DFT results

Calculations on melt-quenched amorphous Si–Ti–Na–O (28.2 at.% Si, 4.1 at.% Ti, 2.1 at.% Na and 65.6 at.% O) with r²SCAN+rVV10 (remark: a learned potential made the glass) yield a density of 2.331 g/cm³, a Young's modulus of 60.843 GPa, a mean coordination of the cations of 4.167, a mean bond length of 1.723 Å and a formation energy of -2.972 eV/atom.
Calculations on a-FeZrGaMo (atomic ratio Fe:Zr:Ga:Mo = 66:17:10:7) with r2SCAN (remark: a learned potential made the glass) yield a harmonic heat capacity (500 K) of 0.368 J/(g K) and a harmonic heat capacity (600 K) of 0.371 J/(g K).